DFT results

HSE06 gives N on B's site next to interstitial H in h-BN in P63/mmc (at the measured lattice, charge -2, spin 1/2, about C1 symmetry, nucleus: N with 3 B at 1.42 to 1.53 Å, 2.49 Å from the atom with the most spin) a ¹⁴N Fermi contact hyperfine constant of 7.04 MHz, a dipolar hyperfine coupling T of ¹⁴N (A∥ = A_iso + 2T) of 1.10 MHz, a ¹⁴N nuclear quadrupole coupling constant of -0.56 MHz, a η_Q of 0.20, a net unpaired spin inside the atomic Voronoi polyhedron of 0.017 electrons and a PAW-sphere s spin population of the atom of 0.002 electrons.

DD-PBE0 on HSE06 geometries predicts that the (Y_Al–B_Al) defect complex in 2H-aluminium nitride (charge -1, spin 1/2, about Cs symmetry, nucleus: N with 1 B at 1.59 Å and 3 Al at 1.91 to 1.92 Å, 1.59 Å from the atom with the most spin, mean of 2 alike) has a ¹⁴N Fermi contact hyperfine constant of 13.9 MHz, a dipolar hyperfine coupling T of ¹⁴N (A∥ = A_iso + 2T) of 1.91 MHz, a ¹⁴N nuclear quadrupole coupling constant of 1.44 MHz and a net unpaired spin inside the atomic Voronoi polyhedron of 0.045 electrons.

HSE06 gives the (F_N–As_N) defect complex in wurtzite gallium(III) nitride (charge +1, spin 1/2, about C1 symmetry, nucleus: N with 4 Ga at 1.92 to 1.96 Å, 3.37 Å from the atom with the most spin, mean of 2 alike) (remark: this charge is never the stable one) a ¹⁴N Fermi contact hyperfine constant of 19.7 MHz, a dipolar hyperfine coupling T of ¹⁴N (A∥ = A_iso + 2T) of 3.07 MHz, a net unpaired spin inside the atomic Voronoi polyhedron of 0.065 electrons, a PAW-sphere s spin population of the atom of 0.007 electrons and a PAW-sphere p spin population of the atom of 0.040 electrons.

HSE06 gives the (N_O–Mg_Al) defect complex in corundum (aluminium oxide) (charge +3, spin 1/2, about C1 symmetry, nucleus: N with 2 O at 1.34 to 1.35 Å and 1 Mg at 2.11 Å, part of the defect and with the most spin) a ¹⁴N Fermi contact hyperfine constant of 40.9 MHz, a dipolar hyperfine coupling T of ¹⁴N (A∥ = A_iso + 2T) of 40.5 MHz, a ¹⁴N nuclear quadrupole coupling constant of 4.80 MHz, a η_Q of 0.35, a net unpaired spin inside the atomic Voronoi polyhedron of 0.654 electrons and a PAW-sphere s spin population of the atom of 0.022 electrons.

DD-PBE0 on HSE06 geometries gives the (Zn_In–N_O) defect complex in bixbyite indium sesquioxide in Ia-3, cubic (charge -1, spin 1/2, on the In site with 6 O at a mean 2.19 Å, about C1 symmetry, nucleus: N with 3 In at 2.11 to 2.16 Å, part of the defect and with the most spin) a ¹⁴N Fermi contact hyperfine constant of 26.5 MHz, a dipolar hyperfine coupling T of ¹⁴N (A∥ = A_iso + 2T) of 38.8 MHz, a ¹⁴N nuclear quadrupole coupling constant of 4.83 MHz and a net unpaired spin inside the atomic Voronoi polyhedron of 0.887 electrons.

PBEsol on HSE06 geometries gives the (N_O–N_O) defect complex in α-quartz germanium oxide in P3121, trigonal (charge +1, spin 1/2, about C1 symmetry, nucleus: N with 1 N at 1.35 Å and 2 Ge at 1.95 to 1.96 Å, part of the defect and with the most spin) a ¹⁴N Fermi contact hyperfine constant of 18.7 MHz, a dipolar hyperfine coupling T of ¹⁴N (A∥ = A_iso + 2T) of 24.0 MHz, a ¹⁴N nuclear quadrupole coupling constant of 3.23 MHz and a net unpaired spin inside the atomic Voronoi polyhedron of 0.461 electrons.

HSE06 predicts that C on Si's site next to Ti on Si's site in β-Si3N4 in P63/m (charge +1, spin 1/2, about C1 symmetry, nucleus: N with 2 Si at 1.72 Å, with the most spin) has a ¹⁴N Fermi contact hyperfine constant of 24.2 MHz, a dipolar hyperfine coupling T of ¹⁴N (A∥ = A_iso + 2T) of 37.2 MHz, a ¹⁴N nuclear quadrupole coupling constant of 5.16 MHz, a η_Q of 0.64, a net unpaired spin inside the atomic Voronoi polyhedron of 0.782 electrons and a PAW-sphere s spin population of the atom of 0.018 electrons.

DD-PBE0 on HSE06 geometries gives N on O's site next to N on O's site in HfZrO4 in Pc (polar orthorhombic phase, Hf and Zr in alternate (001) planes, charge -1, spin 1/2, on the O site with 2 Hf and 1 Zr at a mean 2.11 Å and the O site with 2 Hf and 2 Zr at a mean 2.19 Å, about C1 symmetry, nucleus: N with 2 Hf at 2.10 to 2.17 Å and 1 Zr at 2.21 Å, part of the defect and with the most spin) (remark: this charge is never the stable one) a ¹⁴N Fermi contact hyperfine constant of 17.9 MHz, a dipolar hyperfine coupling T of ¹⁴N (A∥ = A_iso + 2T) of 35.8 MHz, a ¹⁴N nuclear quadrupole coupling constant of 5.86 MHz and a net unpaired spin inside the atomic Voronoi polyhedron of 0.806 electrons.